Computed values

Pd6PtAu5 in Cmmm by r2SCAN → partial DOS of Pd 4d states at E_F per eV and Pd atom 1.07, partial DOS of Pt 5d states at E_F per eV and Pt atom 1.66, partial DOS of Au 5d states at E_F per eV and Au atom 0.21
YSc2Au4Si4 in Immm by r2SCAN → partial DOS of Y 4d states at E_F per eV and Y atom 0.53, partial DOS of Sc 3d states at E_F per eV and Sc atom 0.37, partial DOS of Au 5d states at E_F per eV and Au atom 0.067, partial DOS of Si 3p states at E_F per eV and Si atom 0.13
NiGeTe4 in P2/m by r2SCAN+rVV10 → partial DOS of Ni 3d states at E_F per eV and Ni atom 0.56, partial DOS of Ge 4s states at E_F per eV and Ge atom 0.11, partial DOS of Ge 4p states at E_F per eV and Ge atom 0.094, partial DOS of Te 5s states at E_F per eV and Te atom 0.017, partial DOS of Te 5p states at E_F per eV and Te atom 0.64
tetragonal ErSi₂ by r2SCAN → partial DOS of Er 5d states at E_F per eV and Er atom 0.39, partial DOS of Si 3p states at E_F per eV and Si atom 0.20
ThRuH3 in Cmcm by r2SCAN → partial DOS of Th 6d states at E_F per eV and Th atom 0.24, partial DOS of Th 5f states at E_F per eV and Th atom 0.072, partial DOS of Ru 4d states at E_F per eV and Ru atom 0.28, partial DOS of H 1s states at E_F per eV and H atom 0.016
IrSrAs in I4₁md by r2SCAN → partial DOS of Sr 4d states at E_F per eV and Sr atom 0.23, partial DOS of Ir 5d states at E_F per eV and Ir atom 0.70, partial DOS of As 4s states at E_F per eV and As atom 0.021, partial DOS of As 4p states at E_F per eV and As atom 0.40
AuMg₄Ba₂Ge₃ in P4̄m2 by r2SCAN → partial DOS of Ba 5d states at E_F per eV and Ba atom 0.19, partial DOS of Au 5d states at E_F per eV and Au atom 0.050, partial DOS of Ge 4s states at E_F per eV and Ge atom 0.013, partial DOS of Ge 4p states at E_F per eV and Ge atom 0.49
Ga₃Cu₄Y₂Si in P4̄m2 by r2SCAN → partial DOS of Y 4d states at E_F per eV and Y atom 0.75, partial DOS of Cu 3d states at E_F per eV and Cu atom 0.12, partial DOS of Ga 4s states at E_F per eV and Ga atom 0.046, partial DOS of Ga 4p states at E_F per eV and Ga atom 0.43, partial DOS of Si 3p states at E_F per eV and Si atom 0.24
Zn3Ga4Al2 in P3m1 by r2SCAN → partial DOS of Zn 3d states at E_F per eV and Zn atom 0.010, partial DOS of Ga 4s states at E_F per eV and Ga atom 0.12, partial DOS of Ga 4p states at E_F per eV and Ga atom 0.29, partial DOS of Al 3p states at E_F per eV and Al atom 0.29
GaInMg₄ in C2/m by r2SCAN → partial DOS of In 5s states at E_F per eV and In atom 0.099, partial DOS of In 5p states at E_F per eV and In atom 0.35, partial DOS of Ga 4s states at E_F per eV and Ga atom 0.083, partial DOS of Ga 4p states at E_F per eV and Ga atom 0.37
SnIr₄La₂Sb₃ in P4̄m2 by r2SCAN → partial DOS of Sb 5p states at E_F per eV and Sb atom 0.30
InAg₃Sr₂Ge₄ in P4̄m2 by r2SCAN → partial DOS of Sr 4d states at E_F per eV and Sr atom 0.20, partial DOS of Ag 4d states at E_F per eV and Ag atom 0.079, partial DOS of In 5s states at E_F per eV and In atom 0.011, partial DOS of In 5p states at E_F per eV and In atom 0.066, partial DOS of Ge 4s states at E_F per eV and Ge atom 0.038, partial DOS of Ge 4p states at E_F per eV and Ge atom 0.41
ZrHfY₂P₄ in P2/m by r2SCAN → partial DOS of Y 4d states at E_F per eV and Y atom 0.36, partial DOS of Hf 5d states at E_F per eV and Hf atom 0.68, partial DOS of Zr 4d states at E_F per eV and Zr atom 0.93, partial DOS of P 3p states at E_F per eV and P atom 0.12
AuPdMg₄La₂ in Amm2 by r2SCAN → partial DOS of La 5d states at E_F per eV and La atom 1.07, partial DOS of La 4f states at E_F per eV and La atom 0.096, partial DOS of Pd 4d states at E_F per eV and Pd atom 0.088, partial DOS of Au 5d states at E_F per eV and Au atom 0.040
InMgCa₄ in C2/m by r2SCAN → partial DOS of Ca 3d states at E_F per eV and Ca atom 0.61, partial DOS of In 5s states at E_F per eV and In atom 0.033, partial DOS of In 5p states at E_F per eV and In atom 0.56
BiY₅S₄ in C2/m by r2SCAN → partial DOS of Y 4d states at E_F per eV and Y atom 0.74, partial DOS of Bi 6s states at E_F per eV and Bi atom 0.007, partial DOS of Bi 6p states at E_F per eV and Bi atom 0.15, partial DOS of S 3p states at E_F per eV and S atom 0.068